We ran HSE06 on La<sub>2</sub>Au<sub>3</sub>Ga (Pmm2) (with the lattice vectors of Sr<sub>2</sub>Au<sub>3</sub>Ga) and found that its density of states within about 0.2 eV of the Fermi energy is 0.599 states/eV per atom.

When TiNbAgAl<sub>5</sub> (P4/mmm) (with the lattice vectors of TiNbCuAl<sub>5</sub>) is calculated with HSE06, the density of states within about 0.2 eV of the Fermi energy is 0.494 states/eV per atom.

When BaN<sub>2</sub> (barium diazenide) (I4/mmm) is calculated with HSE06, the density of states within about 0.2 eV of the Fermi energy is 0.429 states/eV per atom and the mean magnitude of the group velocity on the Fermi surface is 6.927 10⁵ m/s.

We ran r2SCAN on Ta4Nb4MnFe (Cmmm) and found that its density of states within about 0.2 eV of the Fermi energy is 0.682 states/eV per atom.

When NiSn (P63/mmc) is calculated with LDA (VWN), the density of states within about 0.2 eV of the Fermi energy is 0.536 states/eV per atom and the mean magnitude of the group velocity on the Fermi surface is 6.818 10⁵ m/s.

When Au<sub>2</sub>C (P6<sub>3</sub>/mmc) is calculated with PBEsol, the density of states within about 0.2 eV of the Fermi energy is 0.410 states/eV per atom.

We ran r2SCAN on ScGe (Cmcm) (+4.5% shear strain between [001] and [100]) and found that its density of states within about 0.2 eV of the Fermi energy is 0.473 states/eV per atom, its mean magnitude of the group velocity on the Fermi surface is 4.711 10⁵ m/s, its strain energy E<sub>s</sub> is 12.54 meV atom⁻¹ and its shear stress component is 4.707 GPa.

When Hf<sub>2</sub>TiN<sub>2</sub> (R-3m) (with the lattice vectors of Hf<sub>2</sub>ZrN<sub>2</sub>) is calculated with WC, the density of states within about 0.2 eV of the Fermi energy is 0.530 states/eV per atom.

We ran r2SCAN on Fe<sub>2</sub>CoIr<sub>6</sub> (P-31m) (+4.5% equibiaxial strain in (0001)) and found that its density of states within about 0.2 eV of the Fermi energy is 0.887 states/eV per atom, its spin polarization near the Fermi level is -4.04 %, its maximum local spin moment is 3.244 Bohr magnetons, its strain energy E<sub>s</sub> is 95.72 meV atom⁻¹ and its mean biaxial stress (tension positive) is 22.40 GPa.

We ran mBEEF on HfNbPd (P4/nmm) and found that its density of states within about 0.2 eV of the Fermi energy is 0.708 states/eV per atom.

We ran TM on Zr<sub>2</sub>Co<sub>2</sub>Ag (Immm) (-1.5% equibiaxial strain in (001)) and found that its density of states within about 0.2 eV of the Fermi energy is 0.727 states/eV per atom, its spin polarization near the Fermi level is 9.89 % and its maximum local spin moment is 0.568 Bohr magnetons.

When ordered Ba<sub>0.5</sub>Sr<sub>0.5</sub>Mg<sub>2</sub> (Imm2) (with the lattice vectors of BaSrAl<sub>4</sub>) is calculated with r2SCAN+D3(BJ)+SOC, the density of states within about 0.2 eV of the Fermi energy is 0.690 states/eV per atom.

When HfV3CN3 (Amm2) (on the lattice of HfNb3CN3) is calculated with TM, the density of states within about 0.2 eV of the Fermi energy is 0.408 states/eV per atom.

When SrMn<sub>2</sub>As<sub>2</sub> (P-3m1) (with the lattice vectors of SrMn<sub>2</sub>P<sub>2</sub>) is calculated with MS0 (remark: doubtful: the cells may be in different spin or electronic states, so their differences needn't come from the stated change), the density of states within about 0.2 eV of the Fermi energy is 0.566 states/eV per atom and the spin polarization near the Fermi level is -5.84 %.

We ran OFR2 on Nb<sub>6</sub>IrNi (Pm-3) and found that its density of states within about 0.2 eV of the Fermi energy is 0.789 states/eV per atom.

When TiPdNiGa (F-43m) is calculated with r2SCAN, the density of states within about 0.2 eV of the Fermi energy is 0.790 states/eV per atom, the mean magnitude of the group velocity on the Fermi surface is 3.021 10⁵ m/s, the G<sub>VRH</sub> is 31.45 GPa, the Hill-averaged Young's modulus is 89.10 GPa, the elastic constant C<sub>11</sub> is 188.7 GPa and the elastic constant C<sub>12</sub> is 171.6 GPa.

We ran MS-PBEl on Mg<sub>2</sub>Co<sub>3</sub>As (R-3m) and found that its density of states within about 0.2 eV of the Fermi energy is 0.324 states/eV per atom, its spin polarization near the Fermi level is 6.05 % and its maximum local spin moment is 0.833 Bohr magnetons.

We ran r2SCAN+SOC on Au<sub>2</sub>Ag<sub>2</sub>Al (I4/mmm) and found that its density of states within about 0.2 eV of the Fermi energy is 0.253 states/eV per atom.

We ran r2SCAN on RhAg (P-3m1) and found that its density of states within about 0.2 eV of the Fermi energy is 1.054 states/eV per atom, its mean magnitude of the group velocity on the Fermi surface is 3.556 10⁵ m/s, its free-carrier plasma energy averaged over all directions is 5.905 eV, its in-plane Drude plasma frequency is 6.248 eV, its ħω_p,c is 5.150 eV and its orientation-averaged ρλ product is 8.461 10⁻¹⁶ Ω m².

When CsCd<sub>2</sub> (Imma) is calculated with HSEsol+SOC, the density of states within about 0.2 eV of the Fermi energy is 0.595 states/eV per atom.

We ran rSCAN on BaCuGa (P-6m2) (with the lattice vectors of BaPdGa) and found that its density of states within about 0.2 eV of the Fermi energy is 1.039 states/eV per atom and its mean magnitude of the group velocity on the Fermi surface is 3.470 10⁵ m/s.

When V<sub>2</sub>In<sub>3</sub> (C2/m) is calculated with LDA, the density of states within about 0.2 eV of the Fermi energy is 0.634 states/eV per atom.

We ran WC+SOC on LaNi<sub>2</sub>Mg (R-3m) and found that its density of states within about 0.2 eV of the Fermi energy is 0.651 states/eV per atom and its mean magnitude of the group velocity on the Fermi surface is 3.382 10⁵ m/s.

We ran TM on Ag<sub>2</sub>CuAl (P4mm) and found that its density of states within about 0.2 eV of the Fermi energy is 0.253 states/eV per atom and its mean magnitude of the group velocity on the Fermi surface is 9.358 10⁵ m/s.

We ran BEEF-vdW on Ba<sub>2</sub>Au<sub>4</sub>ZnGaIn<sub>2</sub> (C222) and found that its density of states within about 0.2 eV of the Fermi energy is 0.584 states/eV per atom.

We ran rev-vdW-DF2 on Hf<sub>3</sub>Te<sub>2</sub> (I4/mmm) (uniaxial strain ∥ [100]: +1.5%) and found that its density of states within about 0.2 eV of the Fermi energy is 0.547 states/eV per atom, its strain energy E<sub>s</sub> is 1.597 meV atom⁻¹ and its uniaxial normal stress (compression negative) is 1.433 GPa.

We ran optB88-vdW on RuNiCu (P3m1) and found that its density of states within about 0.2 eV of the Fermi energy is 1.173 states/eV per atom and its mean magnitude of the group velocity on the Fermi surface is 3.074 10⁵ m/s.

When La<sub>2</sub>CdO<sub>2</sub> (I4/mmm) is calculated with r2SCAN, the density of states within about 0.2 eV of the Fermi energy is 0.569 states/eV per atom, the G<sub>VRH</sub> is 23.96 GPa, the Hill-averaged Young's modulus is 62.99 GPa, the elastic constant C<sub>11</sub> is 111.3 GPa, the elastic constant C<sub>12</sub> is 43.80 GPa and the elastic constant C<sub>13</sub> is 37.82 GPa.

We ran optB88-vdW on IrPt<sub>2</sub>Zn (P4/mmm) and found that its density of states within about 0.2 eV of the Fermi energy is 0.784 states/eV per atom and its mean magnitude of the group velocity on the Fermi surface is 4.493 10⁵ m/s.

When LaBr<sub>2</sub> (lanthanum(II) bromide) (R3m) (-1.2% equibiaxial strain in (0001)) is calculated with vdW-DF3-opt1 (remark: doubtful: the average over energy may be far from the value at the Fermi level itself, and can even change the other way), the density of states within about 0.2 eV of the Fermi energy is 1.442 states/eV per atom.

When yuanjiangite (AuSn) is calculated with r2SCAN, the density of states within about 0.2 eV of the Fermi energy is 0.311 states/eV per atom, the mean magnitude of the group velocity on the Fermi surface is 11.87 10⁵ m/s, the free-carrier plasma energy averaged over all directions is 7.427 eV, the in-plane Drude plasma frequency is 7.623 eV, the ħω_p,c is 7.017 eV and the orientation-averaged ρλ product is 11.18 10⁻¹⁶ Ω m².

We ran WC on Ti<sub>3</sub>Pd<sub>5</sub> (P4/mmm) ((001) biaxial strain, ε<sub>∥</sub> = +3%, ε<sub>⊥</sub> = 0) and found that its density of states within about 0.2 eV of the Fermi energy is 0.701 states/eV per atom.